Computed values

* Co₆Cu(001) [#12], film 14.7 angstroms in thickness: r²SCAN net magnetic moment 1.60 μB per atom
* PrNi₅ [#191]: TASK net magnetic moment 0.05 μB per atom
* MnCoPt2Ni2 [P2/m]: r²SCAN net magnetic moment 1.34 μB per atom
* MgLa3Ce3Sn [P-4m2]: HSE06 net magnetic moment 0.44 μB per atom
* AmP(110) [#225], film 11.9 angstroms in thickness: PBEsol net magnetic moment 3.00 μB per atom
* Zr₂VN₃(010) [#71], film 6.7 angstroms in thickness: LDA net magnetic moment 0.00 μB per atom
* RuIr₃Co(100) [#12], film 9.7 angstroms in thickness: PBEsol net magnetic moment 0.34 μB per atom
* FePdNi [#187]: r2SCAN+rVV10 net magnetic moment 1.36 μB per atom
* Fe2RuNi2Cu [C2]: r²SCAN net magnetic moment 1.11 μB per atom
* AgCo4MnTe7Se [R3m]: r²SCAN net magnetic moment 0.29 μB per atom
* MnPdO₄ [#12]: rVV10 (remark: not the ground state) net magnetic moment 0.50 μB per atom
* V₂WFe(110) [#225], film 10.4 angstroms in thickness: PBEsol net magnetic moment 0.12 μB per atom